First-principles data

Within r2SCAN+rVV10 on r2SCAN geometries, ruthenium interstitial in amorphous Y$_{2}$Si$_{2}$O$_{7}$ (net charge +1, Fermi energy at midgap, cell average over ground-state sites) (remark: not checked against measurements; a learned potential made the glass) is found to have a solution energy (against bulk Ru) of 3.21 eV and a solution energy (against a free Ru atom) of -3.46 eV.
Within PBEsol on rescaled r2SCAN geometries, N at a vacancy trap on the Al sublattice of AlOs [#221] (N coordinated by 2 Al and 3 Os, one Os displaced from its site onto the Al sublattice, vacancy formation energy included, N from NH$_{3}$ with H$_{2}$ as by-product, removed Al referenced to elemental Al) (remark: not checked against measurements) is found to have a solution energy (without zero-point energy) of 4.49 eV and a solution energy (with zero-point energy from r2SCAN) of 4.09 eV.
ruthenium interstitial in amorphous ZrO$_{2}$ (net charge +3, Fermi energy at midgap, cell average over ground-state sites) was studied in DD-PBE0 on r2SCAN geometries (remark: not checked against measurements; a learned potential made the glass), where its solution energy (against a free Ru atom) equals -4.47 eV.
Within PBEsol on rescaled r2SCAN geometries, Cl at a vacancy trap on the Si sublattice of TiSi$_{2}$ [#70] (Cl coordination: 5 Ti + 9 Si, vacancy E$_{f}$ included, Cl ref.: HCl with H$_{2}$ evolved, Si ref.: pure element) (remark: not checked against measurements) is found to have a solution energy (without zero-point energy) of 2.02 eV and a solution energy (with zero-point energy from r2SCAN) of 2.01 eV.